Computed values

Cu$_{2}$FeNi in P4mm, tetragonal | r²SCAN | shear modulus G: 69.5 GPa | Young's modulus of elasticity: 184 GPa | transverse contraction ratio: 0.32 | volumetric mass density: 8.83 g/cm^3 | K: 174 GPa | A$_{U}$: 1.6
Al$_{4}$Ir$_{2}$LaNi in R$\bar{3}$m, rhombohedral | r²SCAN | ε$_{2}$^inter(3 eV): 9.1 | ε$_{2}$^inter(5 eV): 5.6